Simulation summary

Compound  Space group  Case  Theory  Remark  Result
cubic SeZn  -  Sb$_\text{Zn}$, best-case growth conditions for incorporation, μ_Sb = 0 eV and μ_Zn = -1.23 eV with the elemental standard states as zero  r2SCAN with HSE06 band edges  not checked against measurements  formation energy with Fermi level at valence band top (charge +2) 0.06 eV; formation energy with Fermi level at valence band top (charge +1) 0.40 eV; formation energy with Fermi level at valence band top (charge 0) 2.22 eV; formation energy with Fermi level at valence band top (charge -1) 4.63 eV; formation energy with Fermi level in mid gap 1.61 eV
monoclinic O$_2$Zr  -  Ir$_\text{Zr}$, best-case growth conditions for incorporation, μ_Ir = -0.66 eV and μ_Zr = -9.04 eV with the elemental standard states as zero  r2SCAN with HSE06 band edges  not checked against measurements  formation energy with Fermi level at valence band top (charge +3) -1.66 eV; formation energy with Fermi level at valence band top (charge +2) -1.21 eV; formation energy with Fermi level at valence band top (charge +1) 0.04 eV; formation energy with Fermi level at valence band top (charge 0) 1.87 eV; formation energy with Fermi level at valence band top (charge -1) 4.52 eV; formation energy with Fermi level at valence band top (charge -2) 8.94 eV
beta-Si3N4  P63/m  Re on Si's site, with the pure elements as reservoirs  HSE06  a hybrid suits this metal reservoir poorly; not checked against measurements  formation energy with Fermi level at valence band top (charge -3) 18.68 eV; formation energy with Fermi level at valence band top (charge -4) 23.42 eV
hexagonal La$_2$O$_3$  P$\bar{3}$m1, #164  Rh$_\text{La}$, using elemental reference phases for the atomic chemical potentials  HSE06  an unsure finite-size correction; a hybrid suits this metal reservoir poorly; not checked against measurements  formation energy with Fermi level at valence band top (charge +6) 2.90 eV
molybdenite (MoS$_2$)  P6$_3$/mmc, #194  Ga$_\text{Mo}$, best-case growth conditions for incorporation, μ_Ga = -2.04 eV and μ_Mo = -2.97 eV with the elemental standard states as zero  r2SCAN+rVV10 with HSE06 band edges  not checked against measurements  formation energy with Fermi level at valence band top (charge +1) 4.14 eV; formation energy with Fermi level at valence band top (charge 0) 3.80 eV; formation energy with Fermi level at valence band top (charge -1) 4.28 eV; formation energy with Fermi level in mid gap 3.54 eV
2H-S$_2$W  P6$_3$/mmc, #194  Se$_\text{S}$, best-case growth conditions for incorporation, μ_Se = -0.92 eV and μ_S = -1.37 eV with the elemental standard states as zero  r2SCAN+rVV10 with HSE06 band edges  not checked against measurements  formation energy with Fermi level at valence band top (charge 0) 0.02 eV; formation energy with Fermi level in mid gap 0.02 eV
ferroelectric LiTaO3  R3c  interstitial Ni, with the pure elements as reservoirs  HSE06  a lower state may be missing; a hybrid suits this metal reservoir poorly; not checked against measurements  formation energy with Fermi level at valence band top (charge 0) 3.17 eV
Al$_7$N$_8$Sc  Cm, #8  C$_\text{N}$, ordered alloy, site 4b, coordination 3 Al + 1 Sc, mean host bond length 1.91 Å, pure-element chemical potentials  HSE06  an unsure finite-size correction; not checked against measurements  formation energy with Fermi level at valence band top (charge +5) 1.24 eV
tetragonal PbTiO3  P4mm  interstitial As, in the growth that favours it most, with chemical potentials relative to the elements of 0 eV for As  r2SCAN with HSE06 band edges  a lower state may be missing; not checked against measurements  formation energy with Fermi level at valence band top (charge +3) -1.38 eV; formation energy with Fermi level at valence band top (charge +2) 0.92 eV; formation energy with Fermi level at valence band top (charge +1) 2.82 eV; formation energy with Fermi level at valence band top (charge 0) 5.08 eV; formation energy with Fermi level at valence band top (charge -1) 6.94 eV; formation energy with Fermi level in mid gap 3.20 eV
orthorhombic GeSe  -  Li$_\text{Ge}$, best-case growth conditions for incorporation, μ_Li = -2.04 eV and μ_Ge = 0 eV with the elemental standard states as zero  r2SCAN+rVV10 with HSE06 band edges + a hydrogenic model with r2SCAN's band mass  not checked against measurements  formation energy with Fermi level at valence band top (charge 0) 0.92 eV
rutile F$_2$Mg  P4$_2$/mnm, #136  C$_\text{F}$, best-case growth conditions for incorporation, μ_C = 0 eV and μ_F = -5.76 eV with the elemental standard states as zero  r2SCAN with HSE06 band edges  not checked against measurements  formation energy with Fermi level at valence band top (charge +2) -2.54 eV; formation energy with Fermi level at valence band top (charge +1) 1.41 eV; formation energy with Fermi level at valence band top (charge 0) 5.63 eV; formation energy with Fermi level at valence band top (charge -1) 12.87 eV; formation energy with Fermi level at valence band top (charge -2) 22.02 eV; formation energy with Fermi level in mid gap 5.63 eV
Ta3N5  Cmcm  Fe on Ta's site, on the 4c site with 6 N neighbours at a mean 2.08 Å, with chemical potentials relative to the elements of 0 eV for Fe and -1.68 eV for Ta  r2SCAN with HSE06 band edges  not checked against measurements  formation energy with Fermi level at valence band top (charge -3) 8.24 eV; formation energy with Fermi level in mid gap 3.92 eV